Simulation summary

Calculations on an ultrathin sheet of Ga4TeSeS2 (space group Cm, No. 8) (1 layer) with r2SCAN+D3(BJ) (remark: doubtful) yield an electron affinity of 3.90 eV. With revPBE, we obtain for an ultrathin sheet of WMoO4 an electron affinity of 5.32 eV.